Calculated properties

Ag₂Ga₂TeSe₃ (space group C2, monoclinic), electron carriers / HSE06+SOC / thermoelectric power at 300 K and a carrier density of 1e+18 cm⁻³: -222 μV/K / thermoelectric power at 300 K and a carrier density of 1e+19 cm⁻³: -76 μV/K / thermoelectric power at 300 K and a carrier density of 1e+20 cm⁻³: -21 μV/K
AgHg₂BSe₄ (space group I-4, tetragonal), free holes / r2SCAN+SOC (remark: The undoped crystal's own electrons and holes change the coefficient by 10 μV/K or more up to 10¹⁸ per cm³ at 300 K, up to 10¹⁹ at 600 K and up to 10²⁰ at 900 K, and the second set's often at heavier doping and lower temperature too. Those values, of which some even have their sign reversed, hang on the gap, and on giving electrons and holes the same relaxation time. r2SCAN usually makes a gap too narrow. HSE06 gives these bands a gap of 0.59 eV) / thermoelectric power at 300 K and a carrier density of 1e+18 cm⁻³: 106 μV/K / thermoelectric power at 300 K and a carrier density of 1e+19 cm⁻³: 249 μV/K / thermoelectric power at 300 K and a carrier density of 1e+20 cm⁻³: 152 μV/K / thermoelectric power at 300 K and a carrier density of 1e+21 cm⁻³: 83 μV/K
ditellurium pentoxide (space group P2₁, monoclinic), electron carriers / HSE06+SOC / thermoelectric power at 300 K and a carrier density of 1e+18 cm⁻³: -517 μV/K / thermoelectric power at 300 K and a carrier density of 1e+19 cm⁻³: -321 μV/K / thermoelectric power at 300 K and a carrier density of 1e+20 cm⁻³: -145 μV/K / thermoelectric power at 300 K and a carrier density of 1e+21 cm⁻³: -36 μV/K
ordered Mg₀.₅Zn₀.₅Se (space group I-42d, tetragonal), electron carriers / HSE06+SOC / thermoelectric power at 300 K and a carrier density of 1e+18 cm⁻³: -272 μV/K / thermoelectric power at 300 K and a carrier density of 1e+19 cm⁻³: -106 μV/K / thermoelectric power at 300 K and a carrier density of 1e+20 cm⁻³: -27 μV/K
sodium orthoantimonate (space group P2/c, monoclinic), free holes / HSE06+SOC (remark: The holes are so heavy that they may hop rather than move in bands, which the calculation assumes) / thermoelectric power at 300 K and a carrier density of 1e+18 cm⁻³: 808 μV/K / thermoelectric power at 300 K and a carrier density of 1e+19 cm⁻³: 610 μV/K / thermoelectric power at 300 K and a carrier density of 1e+20 cm⁻³: 411 μV/K / thermoelectric power at 300 K and a carrier density of 1e+21 cm⁻³: 212 μV/K
Li₃NdSb₂ (space group P-3m1, trigonal), electron carriers / r2SCAN+SOC (remark: The undoped crystal's own electrons and holes change the coefficient by 10 μV/K or more up to 10²⁰ per cm³ at 300 K, up to 10²⁰ at 600 K and up to 10²⁰ at 900 K, and the second set's often at heavier doping and lower temperature too. Those values hang on the overlap, and on giving electrons and holes the same relaxation time. r2SCAN can close a real gap. In the DFT code and without spin-orbit coupling, HSE06 gives these bands a gap of 0.07 eV) / thermoelectric power at 300 K and a carrier density of 1e+18 cm⁻³: -39 μV/K / thermoelectric power at 300 K and a carrier density of 1e+19 cm⁻³: -46 μV/K / thermoelectric power at 300 K and a carrier density of 1e+20 cm⁻³: -67 μV/K / thermoelectric power at 300 K and a carrier density of 1e+21 cm⁻³: -38 μV/K
copper selenophosphate (space group I-42m, tetragonal), free holes / HSE06+SOC / thermoelectric power at 300 K and a carrier density of 1e+18 cm⁻³: 502 μV/K / thermoelectric power at 300 K and a carrier density of 1e+19 cm⁻³: 311 μV/K / thermoelectric power at 300 K and a carrier density of 1e+20 cm⁻³: 146 μV/K / thermoelectric power at 300 K and a carrier density of 1e+21 cm⁻³: 55 μV/K
Na₃Ca₂TaO₆ (space group Fddd, orthorhombic), free holes / r2SCAN+SOC / thermoelectric power at 300 K and a carrier density of 1e+18 cm⁻³: 743 μV/K / thermoelectric power at 300 K and a carrier density of 1e+19 cm⁻³: 545 μV/K / thermoelectric power at 300 K and a carrier density of 1e+20 cm⁻³: 348 μV/K / thermoelectric power at 300 K and a carrier density of 1e+21 cm⁻³: 163 μV/K
half-Heusler NbRuSb (space group F-43m, cubic), electron carriers / HSE06+SOC / thermoelectric power at 300 K and a carrier density of 1e+18 cm⁻³: -441 μV/K / thermoelectric power at 300 K and a carrier density of 1e+19 cm⁻³: -248 μV/K / thermoelectric power at 300 K and a carrier density of 1e+20 cm⁻³: -91 μV/K / thermoelectric power at 300 K and a carrier density of 1e+21 cm⁻³: -36 μV/K
AgInGeS4 (space group I-4), electrons / HSE06+SOC / thermoelectric power at 300 K and a carrier density of 1e+18 cm⁻³: -324 μV/K / thermoelectric power at 300 K and a carrier density of 1e+19 cm⁻³: -145 μV/K / thermoelectric power at 300 K and a carrier density of 1e+20 cm⁻³: -39 μV/K
ordered Hg₀.₅Cd₀.₅Te (space group Cm, monoclinic), free holes / r2SCAN+SOC (remark: The undoped crystal's own electrons and holes change the coefficient by 10 μV/K or more up to 10¹⁸ per cm³ at 300 K, up to 10¹⁹ at 600 K and up to 10²⁰ at 900 K, and the second set's often at heavier doping and lower temperature too. Those values, of which some even have their sign reversed, hang on the gap, and on giving electrons and holes the same relaxation time. r2SCAN usually makes a gap too narrow. HSE06 gives these bands a gap of 0.45 eV) / thermoelectric power at 300 K and a carrier density of 1e+18 cm⁻³: 261 μV/K / thermoelectric power at 300 K and a carrier density of 1e+19 cm⁻³: 238 μV/K / thermoelectric power at 300 K and a carrier density of 1e+20 cm⁻³: 104 μV/K / thermoelectric power at 300 K and a carrier density of 1e+21 cm⁻³: 27 μV/K
YBiO3 (space group Pnma), holes / HSE06+SOC / thermoelectric power at 300 K and a carrier density of 1e+18 cm⁻³: 549 μV/K / thermoelectric power at 300 K and a carrier density of 1e+19 cm⁻³: 352 μV/K / thermoelectric power at 300 K and a carrier density of 1e+20 cm⁻³: 169 μV/K / thermoelectric power at 300 K and a carrier density of 1e+21 cm⁻³: 52 μV/K
BaSr2Ti2O7 (space group I4/mmm), electrons / r2SCAN+SOC / thermoelectric power at 300 K and a carrier density of 1e+18 cm⁻³: -538 μV/K / thermoelectric power at 300 K and a carrier density of 1e+19 cm⁻³: -341 μV/K / thermoelectric power at 300 K and a carrier density of 1e+20 cm⁻³: -157 μV/K / thermoelectric power at 300 K and a carrier density of 1e+21 cm⁻³: -28 μV/K
vacancy-ordered double perovskite caesium hafnium iodide, free holes / HSE06+SOC / thermoelectric power at 300 K and a carrier density of 1e+18 cm⁻³: 600 μV/K / thermoelectric power at 300 K and a carrier density of 1e+19 cm⁻³: 403 μV/K / thermoelectric power at 300 K and a carrier density of 1e+20 cm⁻³: 219 μV/K / thermoelectric power at 300 K and a carrier density of 1e+21 cm⁻³: 92 μV/K
BaAg₂SnSe₂S₂ (space group C2, monoclinic), electron carriers / r2SCAN+SOC (remark: The undoped crystal's own electrons and holes change the coefficient by 10 μV/K or more up to 10¹⁸ per cm³ at 900 K, and the second set's often at heavier doping and lower temperature too. Those values hang on the gap, and on giving electrons and holes the same relaxation time. r2SCAN usually makes a gap too narrow. HSE06 gives these bands a gap of 1.10 eV) / thermoelectric power at 300 K and a carrier density of 1e+18 cm⁻³: -341 μV/K / thermoelectric power at 300 K and a carrier density of 1e+19 cm⁻³: -158 μV/K / thermoelectric power at 300 K and a carrier density of 1e+20 cm⁻³: -45 μV/K
PdSi₃P₂ (space group P1, triclinic), electron carriers / r2SCAN+SOC (remark: The undoped crystal's own electrons and holes change the coefficient by 10 μV/K or more up to 10¹⁸ per cm³ at 300 K, up to 10¹⁹ at 600 K and up to 10²⁰ at 900 K, and the second set's often at heavier doping and lower temperature too. Those values hang on the gap, and on giving electrons and holes the same relaxation time. r2SCAN usually makes a gap too narrow. HSE06 gives these bands a gap of 0.35 eV) / thermoelectric power at 300 K and a carrier density of 1e+18 cm⁻³: -158 μV/K / thermoelectric power at 300 K and a carrier density of 1e+19 cm⁻³: -158 μV/K / thermoelectric power at 300 K and a carrier density of 1e+20 cm⁻³: -49 μV/K